[LDA] Zn5SSe3Te (R3m): mean electron effective mass = 0.10 m_e
[HLE17] AlAs₄B₂In (#25): mean electron effective mass = 0.09 m_e